Computed values

Q: What does r2SCAN and r2SCAN+rVV10 give for Ba6Te5Se (C2/m)?
A: The εs is 11.5.

Q: What does HSE06 hybrid DFT give for rhombohedral CaBi₂TiO₆ (R3)?
A: The ion-clamped dielectric constant is 5.22, the index of refraction (n) is 2.28, the Δn is 0.114, the electronic zero-frequency reflectivity R(0) is 0.153 and the αel is 19.7 Å³ per formula unit.

Q: What does r2SCAN + spin-orbit coupling give for conduction electrons in hexagonal Bi(CO₃)F (P6̄2m)?
A: The thermoelectric power (TEP) at 300 K with doping of 1e+18 per cubic centimetre is -565 μV K⁻¹, the thermoelectric power (TEP) at 300 K with doping of 1e+19 per cubic centimetre is -367 μV K⁻¹, the thermoelectric power (TEP) at 300 K with doping of 1e+20 per cubic centimetre is -177 μV K⁻¹ and the thermoelectric power (TEP) at 300 K with doping of 1e+21 per cubic centimetre is -59 μV K⁻¹.

Task: estimate the r2SCAN + spin-orbit coupling result for conduction electrons in tetragonal MgBeSi₂P₄ (I4̄).
Answer: maximum PF/τ at 300 K 7.9 ×10¹⁰ W/(m K² s), maximum PF/τ at 600 K 25 ×10¹⁰ W/(m K² s) and maximum PF/τ at 900 K 50 ×10¹⁰ W/(m K² s)

Q: What does r2SCAN meta-GGA give for KLiSi2O5 (P21) (at 300 K)?
A: The ω at 50% κph accumulation (100 nm grains) is 127 cm⁻¹ and the ω at 90% κph accumulation (100 nm grains) is 465 cm⁻¹.

Q: What does r2SCAN+U give for CuCr(PO4)2 (P21/m)?
A: The RMS atomic displacement (P, a axis, 298 K) is 0.065 Å, the r.m.s. amplitude of vibration of phosphorus parallel to the b axis at 298 K is 0.065 Å, the root-mean-square displacement of phosphorus along the c axis at 298 K is 0.059 Å, the RMS atomic displacement (O, a axis, 298 K) is 0.079 Å, the r.m.s. amplitude of vibration of oxygen parallel to the b axis at 298 K is 0.084 Å and the root-mean-square displacement of oxygen along the c axis at 298 K is 0.078 Å.

Q: What does r2SCAN meta-GGA give for tetragonal CuAlOSe (P4/nmm) (remark: has imaginary modes)?
A: The lowest phonon frequency ω_min (imaginary shown as negative) is -138 cm⁻¹.

Task: estimate the HSE06 + spin-orbit coupling result for conduction electrons in xenotime-type scandium arsenate.
Answer: thermoelectric power (TEP) at 300 K with doping of 1e+18 per cubic centimetre -414 μV K⁻¹, thermoelectric power (TEP) at 300 K with doping of 1e+19 per cubic centimetre -222 μV K⁻¹, thermoelectric power (TEP) at 300 K with doping of 1e+20 per cubic centimetre -75 μV K⁻¹ and thermoelectric power (TEP) at 300 K with doping of 1e+21 per cubic centimetre -41 μV K⁻¹

Q: What does r2SCAN meta-GGA give for monoclinic lithium indium molybdate (C2/c)?
A: The average second-order on-site IFC of Li atoms is 37 N/m, the average second-order on-site IFC of In atoms is 241 N/m, the average second-order on-site IFC of Mo atoms is 745 N/m and the average second-order on-site IFC of O atoms is 251 N/m.

Q: What does r2SCAN meta-GGA give for orthorhombic calcium zirconium sulfide (Pnma)?
A: The average frequency weighted by the Ca partial VDOS is 171 cm⁻¹, the average frequency weighted by the Zr partial VDOS is 160 cm⁻¹ and the average frequency weighted by the S partial VDOS is 239 cm⁻¹.

Task: estimate the r2SCAN meta-GGA result for Mg2ScSbO6 (R3) (remark: signs depend on the cell's orientation).
Answer: SHG tensor component d33 -4.22 pm/V, SHG tensor component d22 2.01 pm/V, SHG tensor component d31 0.98 pm/V and SHG tensor component d11 -0.61 pm/V

Task: estimate the r2SCAN meta-GGA result for tetragonal Na₄BeAlSi₄O₁₂Cl (I4̄) (remark: signs depend on the cell's orientation).
Answer: SHG tensor component d14 0.38 pm/V and SHG tensor component d31 0.05 pm/V